Ti3Ru4Al (R-3m) by r2SCAN => resistivity times mean free path along worst axis 15.5 ×10⁻¹⁶ Ω m²